Calculated properties

We ran r²SCAN with spin–orbit coupling on holes in CdC2O4·3H2O [P-1, No. 2] (remark: The holes are so heavy that they may hop rather than move in bands, which the calculation assumes) and found that its Seebeck coefficient at 600 K (doping 1e+18 per cm³) is 804 μV/K, its Seebeck coefficient at 600 K (doping 1e+19 per cm³) is 605 μV/K, its Seebeck coefficient at 600 K (doping 1e+20 per cm³) is 407 μV/K and its Seebeck coefficient at 600 K (doping 1e+21 per cm³) is 206 μV/K.
When holes in bismuth tetratitanate [C2/c, No. 15] is calculated with r²SCAN with spin–orbit coupling, the Seebeck coefficient at 600 K (doping 1e+18 per cm³) is 706 μV/K, the Seebeck coefficient at 600 K (doping 1e+19 per cm³) is 508 μV/K, the Seebeck coefficient at 600 K (doping 1e+20 per cm³) is 310 μV/K and the Seebeck coefficient at 600 K (doping 1e+21 per cm³) is 119 μV/K.
When conduction electrons in PZT 25/75 [I4mm, No. 107] is calculated with r²SCAN with spin–orbit coupling, the Seebeck coefficient at 600 K (doping 1e+18 per cm³) is -677 μV/K, the Seebeck coefficient at 600 K (doping 1e+19 per cm³) is -479 μV/K, the Seebeck coefficient at 600 K (doping 1e+20 per cm³) is -281 μV/K and the Seebeck coefficient at 600 K (doping 1e+21 per cm³) is -92 μV/K.
We ran r²SCAN with spin–orbit coupling on holes in InYBa2Te5 [Cmc21, No. 36] (remark: The undoped crystal's own electrons and holes change the coefficient by 10 μV/K or more up to 10¹⁸ per cm³ at 900 K, and the second set's often at heavier doping and lower temperature too. Those values hang on the gap, and on giving electrons and holes the same relaxation time. r2SCAN usually makes a gap too narrow. HSE06 gives these bands a gap of 1.14 eV) and found that its Seebeck coefficient at 600 K (doping 1e+18 per cm³) is 562 μV/K, its Seebeck coefficient at 600 K (doping 1e+19 per cm³) is 366 μV/K, its Seebeck coefficient at 600 K (doping 1e+20 per cm³) is 187 μV/K and its Seebeck coefficient at 600 K (doping 1e+21 per cm³) is 50 μV/K.